First-principles data

crystal	symmetry	method	remark	volume [Å3/atom]
Y$_{8}$AlSb$_{3}$Te$_{4}$	R$\bar{3}$m, No. 166	MACE-MPA-0 (machine-learned potential)	-	29.6
Sn3Zn4S3Se4	R3m	PBEsol	-	23.0
Cr$_{3}$Te$_{4}$	R$\bar{3}$, No. 148	r2SCAN	-	23.1
CaSb	P6$_{3}$/mmc, No. 194	SG4	doubtful: the k-mesh, or the interpolation on it, may be too coarse	31.5